Computed values

Q: What does r2SCAN+rVV10 give for HgNaCsSe₂ (Cmme)?
A: The magnitude of CQ(Na) is 0.924 MHz, the highest zero-field quadrupole resonance frequency of the Na nuclei is 0.502 MHz, the Vzz at the Se nucleus is 35.2 ×10²¹ V/m² and the asymmetry parameter η of the Se EFG tensor is 0.02.

Task: estimate the r2SCAN result for Au₂Cu₂Sb (P4/mbm).
Answer: magnitude of CQ(Sb) 160 MHz and highest zero-field quadrupole resonance frequency of the Sb nuclei 48.0 MHz